DFT results

## Ta_Mo + H adatom pair in a suspended 2H-MoS2 monolayer
r²SCAN+rVV10 results
remark: the same atoms are lower as another defect; a lower bound, as the guest's own compounds aren't counted; not checked against measurements
E_form (neutral, Mo-rich, Ta ref. bcc Ta, H ref. H2 gas): -0.23 eV
E_form (neutral, S-rich, Ta ref. bcc Ta, H ref. H2 gas): -3.00 eV

## I on N's site in free-standing monolayer h-BN
HSE06 results
remark: a lower bound, as the guest's own compounds aren't counted; not checked against measurements
uncharged-defect formation energy (B-rich, μ_I from solid I): 3.29 eV
uncharged-defect formation energy (N-rich, μ_I from solid I): 5.96 eV

## vacancy of Te beside a vacancy of Te across the layer in free-standing monolayer 2H-MoTe2
HSE06 results
remark: not checked against measurements
neutral defect formation energy relative to bulk Te: 4.38 eV
formation energy of the neutral defect under Mo-rich conditions: 3.38 eV
formation energy of the neutral defect under Te-rich conditions: 4.38 eV

## Ag adatom on a freestanding 2H-MoSe2 monolayer
HSE06 results
remark: not checked against measurements
defect formation energy in the neutral charge state, with the Ag chemical potential set by fcc Ag: 2.01 eV